With derived from a calculation of effective masses (r²SCAN on HSE06+D3's structure, without spin-orbit coupling), we obtain for NbSe$_{2}$Br$_{2}$ in C2/m a limited density-of-states mass of the electrons in r2SCAN of 2.81 mₑ. Calculations on Y$_{2}$CBr$_{2}$ in R$\bar{3}$m with derived from a calculation of effective masses (r²SCAN on HSE06+D3's structure, without spin-orbit coupling) yield a limited density-of-states mass of the electrons in r2SCAN of 1.22 mₑ. Calculations on SbSI in Pnma with derived from a calculation of effective masses (r²SCAN on HSE06+D3's structure, without spin-orbit coupling) yield a limited density-of-states mass of the electrons in r2SCAN of 1.20 mₑ.